Simulation summary

GGA-PBE run on Ag2GeS3 (space group Cc) finished: formation energy = -0.23 eV/atom; vs experiment: Ag2GeS3 (Cmc21): formation enthalpy = -198 kJ/mol (298 K, EMF)
GGA-PBEsol run on La₂ScAlO₆ (lanthanum scandium aluminum oxide) (space group P4/mmm, tetragonal) (remark: doubtful: it includes the strain energy of another functional's geometry) finished: formation energy = -3.51 eV/atom
r²SCAN run on trirutile MgTa₂O₆ (remark: doubtful: it includes the strain energy of another functional's geometry) finished: formation energy = -3.17 eV/atom
HSE run on ordered Ge₀.₅Si₀.₅C (space group P3m1, trigonal), biaxial ε_∥ = +2%, (0001) plane finished: calculated smallest direct gap = 4.131 eV